Simulation summary

We ran r²SCAN+rVV10 on CsSb₄O₆I in #191 and found that its calculated density is 5.02 g/cm3, its energy relative to competing phases is 37 meV/atom and its cohesive energy (E_coh) is 3.98 eV/atom.

When interstitial Cu in Bi3Te2S in P-3m1 is calculated with the study of a defect (r²SCAN+rVV10, against HSE06's band edges), the defect formation energy E_f (E_F at midgap, most favorable chemical potentials) is 0.10 eV and the interstitial E_f at E_F = E_g/2 (elemental chemical potential) is 0.10 eV.

When CuMg₈Cd₁₆Zn₇Se₃₂ in #5 is calculated with r²SCAN+rVV10, the compression modulus is 56 GPa.

We ran PBEsol on Y₃GaN in #221 and found that its formation energy is -1.1 eV/atom.